First-principles data

- ordered GeS0.125Se0.375Te0.5 (Pm), V_Ge[0] defect (site 4 of 8), vs. pure elements, 32 atoms/cell: HSE (remark: doubtful: it includes the strain energy of another functional's geometry) formation energy 0.68 eV
- Ta7Mo (R-3m), neutral Ta-on-Mo antisite, 32-atom cell, Mo-rich: GGA-PBEsol formation energy 0.38 eV
- S1 Se6 Zn7 (Imm2), Zn_i[0] defect, vs. pure elements, 28 atoms/cell: MACE-MPA-0 (machine-learned potential) formation energy 2.31 eV
- ordered ZrPdCuGa0.5Al0.5 (P-4m2), Al_Ga[0] defect, vs. pure elements, 32 atoms/cell: r²SCAN formation energy -0.31 eV
- C1 N1 Sc4 (P2/m), C_N[0] defect, vs. pure elements, 24 atoms/cell: HSE (remark: doubtful: it includes the strain energy of another functional's geometry) formation energy 2.42 eV
- HfSnS4 (P3m1), neutral S vacancy (site 4 of 8), 48-atom cell, from the pure elements: DFT-LDA (remark: doubtful: it includes the strain energy of another functional's geometry) formation energy 1.79 eV
- As1 La2 Se1 (P4/mmm), Se_i[0] defect, vs. pure elements, 32 atoms/cell: DFT-LDA (remark: doubtful: it includes the strain energy of another functional's geometry) formation energy 0.54 eV
- Mo1 Ta6 W5 (Immm), V_Ta[0] defect (next to 2 Mo and 6 W), vs. pure elements, 24 atoms/cell: r²SCAN formation energy 5.16 eV